Formula, Symmetry, System, Theory, Remark, Electron affinity [eV], lab value
wurtzite indium phosphide (10-10) surface, P6_3mc, 14.6-Å-thick slab, revPBE, -, 4.16, "InP (cubic, F-43m): electron affinity = 4.4 eV"
orthorhombic tridymite (SiO2), C2221, "(110) surface, 4.4 Å film", r²SCAN, -, 2.32, SiO2 (phase not stated): electron affinity = 0.9 eV
BeZnO2 (110) surface, I-42d, 9.0-Å-thick slab, LDA, -, 4.00, -
MgCd3ZnTe5 (11-20) surface, R3m, 4.5-Å-thick slab, PBEsol+D3(BJ), -, 2.97, -
Zn2AsBr (11-20) surface, R3m, 10.1-Å-thick slab, GGA-PBEsol, -, 4.19, -
WMoS3Se, Pm, "atomically thin sheet, 2L", optB86b-vdW, doubtful, 4.78, -
C, -, "P substituting for C in a sheet, 3.12% P", PW91, -, 4.28, -
K4ZnP2 (11-20) surface, R-3m, 5.6-Å-thick slab, HSE06@PBE, -, 1.36, -
CrPS4 (chromium thiophosphate), C2/m, "atomically thin sheet, number of layers: 1", rev-vdW-DF2, -, 5.18, -
Cd2Zn2S3Te (11-20) surface, P3m1, 8.1-Å-thick slab, GGA-PBEsol, -, 3.91, -
diamond cubic silicon (111) surface, Fd-3m, "film thickness: 6.3 Å, termination: H", GGA-PBE, -, 3.50, -
rock-salt PbTe, Fm-3m, "(001) surface, 16.1 Å film", GGA-PBEsol, -, 3.82, PbTe (Fm-3m): electron affinity = 4.7 eV
SnGeS2Se2, Pm, "atomically thin sheet, number of layers: 1", PBE0@PBE, doubtful, 4.89, -
BiSeCl (bismuth selenochloride), Pnma, "(001) surface plane, 15.0-Å-thick slab", GGA-PBEsol, -, 4.32, -
SnGe2S3 (11-20) surface, P3m1, 7.7-Å-thick slab, GGA-PBEsol, -, 3.91, -
LiPS3 (110) surface, C2/m, 16.9-Å-thick slab, GGA-PBE, -, 4.46, -
Ga5P2As2Sb (11-20) surface, R3m, 8.1-Å-thick slab, PBE+D3, -, 3.95, -
zinc-blende cadmium selenide (110) surface, -, 8.8-Å-thick slab, HSEsol, -, 4.22, CdSe (P63mc): electron affinity = 4.95 eV (approximate value)
cubic gallium arsenide (110) surface, -, 10.2-Å-thick slab, HSE06@PBE, -, 3.88, "electron affinity = 4.07 eV (single crystal, (110) face, photoelectric threshold minus gap)"
BiAlO3, C2/m, "(100) surface, 11.8 Å film", revTPSS, -, 3.39, -
GeSi2N4 (010) surface, P2_1/m, 4.4-Å-thick slab, HSE, -, 4.91, -
MgAl2S4 (magnesium thioaluminate), R-3m, "atomically thin sheet, number of layers: 1", PBE+D3(BJ), -, 3.17, -
PbSb2O6-type calcium metaantimonate (11-20) surface, P-31m, 10.5-Å-thick slab, HSE06@PBE, -, 4.99, -
baddeleyite-type hafnium oxide (001) surface, -, 13.1-Å-thick slab, GGA-PBE, -, 3.22, HfO2 (phase not stated): electron affinity = 2.7 eV